| Compound | Space group | Case | Method | Computed band-gap energy [eV] | experiment |
|---|---|---|---|---|---|
| delafossite CuYO2 | R-3m | +3% [11-20]/[1-100] shear strain | hybrid DFT (HSE06) | 3.88 | unstrained CuYO2 (phase not stated): optical gap = 3.5 eV |
| Pb5S2SeTe2 | C2/m | - | DFT (r2SCAN) | 0.81 | - |